First-principles data

- HfZrO4 [Pc], Al on Hf's site next to interstitial H, an ordered alloy, in its lowest form at each charge: r2SCAN (remark: not checked against measurements) Ω_rel at q = 0 -0.7 Å3, slope of the defect formation energy versus biaxial strain in the (001) plane (tensile positive) for charge state 0 30 meV/%, strain derivative of the defect formation energy under uniaxial tension along [100], charge state 0 -55 meV/%
- fluorine substituting for oxygen in amorphous indium gallium oxide with In:Ga = 3:1, in place of an O atom that had three In nearest neighbors at 2.14, 2.19 and 2.28 Å: HSE06 (relaxed in HSE06) (remark: a learned potential made the glass; not checked against measurements; one site in one model) reaction energy for filling the oxygen vacancy with ½F2 (charge state 0 → +1, Fermi level at the CBM, negative if favorable) -4.84 eV, reaction energy for filling the oxygen vacancy with ½F2 (charge state +2 → +1, Fermi level at the CBM, negative if favorable) -4.59 eV
- ScAl3 [Pm-3m, No. 221], helium trapped by the scandium vacancy, helium with 12 Al in its first coordination shell: RPBE on rescaled r2SCAN geometries (remark: not checked against measurements) binding energy E_b between the vacancy and the He interstitial (zero-point vibrations omitted, positive if binding is favourable) 2.11 eV, He–vacancy binding energy (relative to interstitial He, positive for attraction, with r2SCAN ZPE correction) 2.14 eV
- zinc-blende SiGe [F-43m], vacancy of Ge, an ordered alloy, charge -3, spin 1/2, about C2v symmetry, nucleus: Ge with 4 Si at 2.40 to 2.47 Å, 2.47 Å from the atom with the most spin, mean of 4 alike: HSE06 (remark: a lower, rearranged state exists; the state is in doubt; the isotropic part lacks core polarization) a_iso(⁷³Ge) -2.29 MHz, ⁷³Ge anisotropic hf coupling A_aniso (A∥ = A_iso + 2A_aniso) -0.34 MHz
- an adatom of Br on free-standing monolayer 2H-WS2: HSE06 (remark: not checked against measurements) E_f(q = 0), referenced to bulk Br 0.81 eV
- gas-phase reaction MgEt2 + NH3 → MgEt(NH2) + C2H6: CCSD(T)//PBE0-D3(BJ) (remark: not checked against measurements) reaction enthalpy at 298 K -94.0 kJ mol⁻¹
- amorphous InGaZnO4 of low density (5.53 g/cm³), O atom (bonded to 2 In, 1 Ga and 1 Zn; 3.94 Å from the defect) at an O vacancy holding two H (charge +2; as one H on metal and a hydroxyl; the missing O was bonded to 2 In and 1 Zn; nearest metals In at 2.1 Å, In at 2.1 Å, Zn at 2.6 Å, Zn at 3.6 Å and Zn at 3.6 Å): HSE06 on r2SCAN geometries (remark: such values missed their lab check; a learned potential made the glass; the sign means little, as η is near 1) ¹⁷O quadrupole coupling constant (C_Q) -2.75 MHz
- gaseous [BH2(NH2)]2: PBE0-D3(BJ) dipole moment 0.10 D, E_HOMO -8.01 eV, calculated ΔE_HOMO-LUMO 7.76 eV, E_ZPVE 273.3 kJ mol⁻¹, standard molar entropy S°_m(298 K) 275 J/(mol K), harmonic IR peak position of the most intense band 2556 cm^-1
- bare Mo(110), bis(acetylacetonato)dioxomolybdenum adsorbed on a full inhibitor layer of butanethiol (bound by BuSH → C4H9S* + ½ H2; 5.9 per nm²), 1.54 nm² cell: optB88-vdW//r2SCAN+rVV10 (remark: not checked against measurements) E_ads of the molecule (negative = bound) -0.94 eV
- gaseous Cu(NMe3), name: (trimethylamine)copper: ωB97M-V//ωB97X-D3(BJ) (remark: not checked against measurements) AIE 5.47 eV
- gas-phase DEA reaction ZrH3Cl + e⁻ → ZrH2Cl⁻ + H: ωB97M-V//ωB97X-D3(BJ) (remark: not checked against measurements; a ground state's spin is unsure) thermochemical reaction threshold ΔE(0 K) 1.98 eV
- [010]-tilt symmetric (301) grain boundary in WSi2 (C11b structure): LAK + Landauer transport (remark: the same calculation in r2SCAN missed its lab check on pure metals' clean boundaries; sensitive to the cell, as the crystal has few channels) area-specific resistance 12.0 fΩ m², electron reflection coefficient R (mean) 60.9 %, area-normalised Landauer conductance, G/A 0.05086 ×10¹⁵ S/m²
- H atom loss from gaseous NiHI to form NiI: CCSD(T)//ωB97X-D3(BJ) (remark: not checked against measurements) 0 K bond dissociation energy 2.15 eV
- SiH4 adsorbed on the Cl-precovered (8.5 nm⁻²), Co/Si-terminated CoSi(100) surface, supercell area of 1.17 nm²: rev-vdW-DF2 (remark: this method missed its lab check on clean surfaces; the surface itself rearranges) adsorption energy E_ads (negative = bound) -0.20 eV
- thermal ALD of Al3Ta on Al-terminated Al3Ta(110) from TaBr5, then Al(CH3)3, doses: 10 Pa for 2 s then 100 Pa for 10 s, with 5 s purges: a mean-field microkinetic model on RPBE//rev-vdW-DF2 (worse than guessing on published processes) (remark: this model missed its lab check; saturation is unsure, as dense layers rebuild the surface; no growth of Al3Ta, with solid Ta2C favoured; that may be false, as this functional puts deposition too far uphill) net growth per cycle (GPC) of Al at 100 °C 0.00 atoms/nm², net growth per cycle (GPC) of Ta at 100 °C 0.00 atoms/nm²
- WBr2* dissociation to WBr* + Br* at the (110) surface of tungsten: r2SCAN+rVV10//rev-vdW-DF2 (remark: the same calculation in rev-vdW-DF2 missed its lab check) activation energy from the adsorbed reactant 0.44 eV
- α-cristobalite SiO2(101) surface with 4.9 single silanol groups per nm², surface O atom (bonded to Si, and to Si of the adsorbate; 0.4 Å below the adsorbate-free surface's top heavy atom) beside the adsorbed product of the step O-H* + SiPh(OMe)3 → O-Si(OMe)3* + C6H6, surface coverage 0.61 nm⁻²: r2SCAN+rVV10 (remark: the product may have lower forms) bonded O–Si distance 1.61 Å, O(surface)-Si(adsorbate) bond distance 1.61 Å
- amorphous oxide with a metal composition of In:Ga:Zn = 1:1:2, O atom (bonded to 2 Ga; to 1 In and 2 Ga without the defect; 3.54 Å from the defect) at an O vacancy (charge 0; the missing O was bonded to 2 In and 2 Zn; nearest metals Zn at 1.7 Å, In at 2.2 Å, In at 2.6 Å, Zn at 3.0 Å and Ga at 3.1 Å): r2SCAN (remark: not checked against measurements; a learned potential made the glass; with the core hole its sign may differ) O 1s XPS binding energy shift (initial-state approximation) referenced to the mean of all O sites in the defect-free film -0.33 eV, O 1s binding energy shift in the initial-state approximation, relative to the same atom without the defect -0.26 eV
- the gas-phase silylation TiF4 + SiHCl3 → Ti(SiCl3)F3 + HF: transition-state theory with Eckart tunneling on PBE0-D3(BJ)//ωB97X-D3(BJ) (remark: not checked against measurements) log₁₀ of the second-order rate constant (cm³ molecule⁻¹ s⁻¹) in the infinite-pressure limit at 100 °C -42.3, log₁₀ of the second-order rate constant (cm³ molecule⁻¹ s⁻¹) in the infinite-pressure limit at 200 °C -36.3, log₁₀ of the second-order rate constant (cm³ molecule⁻¹ s⁻¹) in the infinite-pressure limit at 300 °C -32.4, log₁₀ of the second-order rate constant (cm³ molecule⁻¹ s⁻¹) in the infinite-pressure limit at 400 °C -29.7
- amorphous oxide with a metal composition of In:Ga:Zn = 2:1:2, Ga atom (bonded to 4 O; 3.80 Å from the defect) at an O vacancy (charge 0; the missing O was bonded to 2 In, 1 Ga and 1 Zn; nearest metals Zn at 1.5 Å, In at 1.9 Å, Ga at 2.5 Å, In at 2.6 Å and Zn at 3.1 Å): r2SCAN (remark: such values missed their lab check; a learned potential made the glass) C_Q(⁷¹Ga) -15.1 MHz, EFG tensor asymmetry 0.88
- the reaction Nb(N(CH3)2)5(g) + 4 SiH3Cl(g) → NbSi2(s) + 5 CH3NCH2(g) + 2 SiCl2(g) + 17/2 H2(g): CCSD(T) with measured sublimation enthalpies and rev-vdW-DF2's formation energy of the solid reaction enthalpy ΔH at T = 298 K 6.19 eV
- rhombohedral AlF3, fluorine-site sulfur, at the chemical-potential limit giving the lowest formation energy, Δμ(S) = 0 eV, Δμ(F) = -4.13 eV (elemental references): r2SCAN with HSE06 band edges (remark: an unsure finite-size correction; not checked against measurements) formation energy at the VBM for charge state +5 -8.25 eV, formation energy at the VBM for charge state +4 -7.46 eV, formation energy at the VBM for charge state +2 -3.07 eV
- aqueous [Fe(NH3)6]³⁺, octahedral, doublet: ωB97M-V/SMD//B3LYP-D4 with 12 explicit outer waters total intrinsic atomic orbital (IAO) charge on the outer waters 0.37 e
- monoclinic ZrO2, hydrogen interstitial, +1 charge state, 1 × 10²⁰ defects per cm³, excluding phonon scattering by free carriers: HSE06 (partly with r2SCAN force constants) + T-matrix and Boltzmann transport (remark: the same calculation in r2SCAN missed its lab check on dopants that give free carriers; the defect's scattering is probably a little low; the host's anharmonic force constants fit less well than usual) ⟨τ_ph-def⁻¹⟩ at 1.5 THz (IFC perturbation only) 0.24 ns⁻¹, ⟨τ_ph-def⁻¹⟩ at 2 THz (IFC perturbation only) 0.79 ns⁻¹, ⟨τ_ph-def⁻¹⟩ at 3 THz (IFC perturbation only) 5.8 ns⁻¹, ⟨τ_ph-def⁻¹⟩ at 4 THz (IFC perturbation only) 18 ns⁻¹, ⟨τ_ph-def⁻¹⟩ at 6 THz (IFC perturbation only) 36 ns⁻¹, ⟨τ_ph-def⁻¹⟩ at 8 THz (IFC perturbation only) 44 ns⁻¹